Computed values

- monoclinic Al2BGa2P5 (space group Cm, monoclinic): r2SCAN mean electron mass 0.41 electron masses